Simulation summary

gaseous SeI3, name: selenium triiodide / ωB97X-D3(BJ) / distance from the Se centre to the nearest ligand I atom: 2.473 Å / largest Se–I separation between centre and ligand: 2.629 Å / smallest angle between two Se–I bonds at the same Se atom: 99 degrees / maximum I-Se-I angle: 138 degrees
gaseous SeI3⁻, singlet, anion of: selenium triiodide / ωB97X-D3(BJ) / distance from the Se centre to the nearest ligand I atom: 2.490 Å / largest Se–I separation between centre and ligand: 2.768 Å / smallest angle between two Se–I bonds at the same Se atom: 94 degrees / maximum I-Se-I angle: 171 degrees
gaseous SeI4⁺, doublet, rearranged, cation of: selenium tetraiodide / ωB97X-D3(BJ) / closest Se-I distance: 2.438 Å